## PF2O(a) → PFO(a) + F(a) on the Ir(111) facet
harmonic transition-state theory on r2SCAN+rVV10//rev-vdW-DF2 results
remark: the same calculation in rev-vdW-DF2 missed its lab check on barriers
log10 of the forward rate constant in s⁻¹ at 200 °C: -2.6
log10 of the forward rate constant in s⁻¹ at 300 °C: 0.1
log10 of the forward rate constant in s⁻¹ at 400 °C: 2.0
log₁₀(k_−1/s⁻¹), reverse step, per site with θ = 1 for each reacting adsorbate, T = 300 °C: 5.9

## the reaction HCOOH* → CHOH* + O* on Mo(321)
harmonic transition-state theory on rev-vdW-DF2 results
remark: this method missed its lab check on barriers
log10 of the forward rate constant in s⁻¹ at 200 °C: 8.9
log10 of the forward rate constant in s⁻¹ at 300 °C: 9.5
log10 of the forward rate constant in s⁻¹ at 400 °C: 10.0
log₁₀(k_−1/s⁻¹), reverse step, per site with θ = 1 for each reacting adsorbate, T = 300 °C: -0.5
log10 of the reactive sticking coefficient at 300 °C: 0.0

## the reaction BO* → B* + O* on Ru(10-15)
harmonic transition-state theory on rev-vdW-DF2 results
remark: this method missed its lab check on barriers; the barrier may be too low, as DFT didn't follow the whole path
log10 of the forward rate constant in s⁻¹ at 200 °C: -4.5
log10 of the forward rate constant in s⁻¹ at 300 °C: -1.5
log10 of the forward rate constant in s⁻¹ at 400 °C: 0.5
log₁₀(k_−1/s⁻¹), reverse step, per site with θ = 1 for each reacting adsorbate, T = 300 °C: 2.8

## reaction Rh(acac)(cod)* + O* → Rh(cyclo[CH2CH2CHCHCH2CHCHCH])(acac)* + OH* on Rh(111), acac: acetylacetonate, cod: 1,5-cyclooctadiene
harmonic transition-state theory on RPBE//rev-vdW-DF2 results
log10 of the forward rate coefficient in s⁻¹ per surface site at 200 °C, for unit coverages of the reactants: -6.9
log10 of the forward rate coefficient in s⁻¹ per surface site at 300 °C, for unit coverages of the reactants: -3.4
log10 of the forward rate coefficient in s⁻¹ per surface site at 400 °C, for unit coverages of the reactants: -0.9
log₁₀(k_−1/s⁻¹), reverse step, per site with θ = 1 for each reacting adsorbate, T = 300 °C: 0.3

## the reaction SiOH* → OH* + Si* on Si-terminated hexagonal MoSi2(10-11)
harmonic transition-state theory on optB88-vdW//rev-vdW-DF2 results
remark: the same calculation in rev-vdW-DF2 missed its lab check on barriers
log10 of the forward rate constant in s⁻¹ at 200 °C: 3.1
log10 of the forward rate constant in s⁻¹ at 300 °C: 4.7
log10 of the forward rate constant in s⁻¹ at 400 °C: 5.8
log₁₀(k_−1/s⁻¹), reverse step, per site with θ = 1 for each reacting adsorbate, T = 300 °C: 4.1